DFT results

Crystal & Case & Theory & Remark & Result \\
\hline
otherwise H-terminated Si(111) & reaction SiH4(g) → SiH3* + H* (dissociative adsorption) at two neighbouring top atoms (bare Si and bare Si), lateral cell area of 1.15 nm² & transition-state theory on HSE06-D3(BJ)//r2SCAN+rVV10 & r2SCAN+rVV10 missed its lab check on barriers & base-10 logarithm of the rate constant (s⁻¹) at 800 °C, with the adsorbed state as the initial state 10.5 \\
otherwise clean Si(001)-2×1 & reaction H* + H* → H2(g) (recombinative desorption) at the two atoms of one dimer (Si-H and Ge-H), 2.36 nm² cell & transition-state theory on RPBE//r2SCAN+rVV10 & r2SCAN+rVV10 missed its lab check on barriers; a higher saddle may lie on the way; other bonds change too; the surface rearranged as it relaxed & log10 of the rate constant in s⁻¹ at 400 °C 0.3; log10 of the rate constant in s⁻¹ at 600 °C 3.3; log10 of the rate constant in s⁻¹ at 800 °C 5.3; log10 of the rate constant in s⁻¹ at 1000 °C 6.6 \\
amorphous SiO2 with 4.1 OH per nm² & reaction O-H* + O-Hf(OMe)3* → (O)2Hf(OMe)2* + MeOH (later ligand exchange; following O-H* + Hf(OMe)4 → O-Hf(OMe)3* + MeOH; the grafted Hf is bonded to one O and two OH of the surface), 1.45 nm² cell & transition-state theory on ωB97M-V//r2SCAN+rVV10 & r2SCAN+rVV10 missed its lab check on barriers; one patch of a glass that a learned potential made; the products lie above the transition state & log10 of the rate constant in s⁻¹ at 100 °C 10.6; log10 of the rate constant in s⁻¹ at 200 °C 11.0; log10 of the rate constant in s⁻¹ at 300 °C 11.3; log10 of the rate constant in s⁻¹ at 400 °C 11.5 \\